Calculated properties

OH/H-terminated Ge(100)-(2×1) (one of each per dimer, all OH on the same side of the dimer row), surface Ge atom (bonded to 3 Ge, and to O of the adsorbate; 2.8 Å below the adsorbate-free surface's top heavy atom) beside reacted O3 (split into O (on Ge) and O2 (on Ge)), at a coverage of 0.78/nm² by HSE06 ΔSCF on r2SCAN+rVV10 geometries (remark: a 3p hole stands in for the 3d one; other products may be lower) → Ge 3d5/2 binding energy (referenced to the vacuum level of the adsorbate-free surface, calibrated to one measured line) 34.47 eV, XPS chemical shift of Ge 3d5/2 from the substrate component 0.51 eV